Simulation summary

Within DFT-PBEsol, the band of the torsion of OH bonded to Si (one mode per cell) at the reacting site before the step O-HfCl3* + iPrOH → O-HfCl2(OiPr)* + HCl (earlier: HfCl4 binds at O-H and loses Cl as HCl) on α-cristobalite SiO2(101) surface with 4.9 single silanol groups per nm² (1.6 nm² surface cell) (remark: such values missed their lab check in r2SCAN+rVV10) is found to have a harmonic wavenumber of 529 cm⁻¹.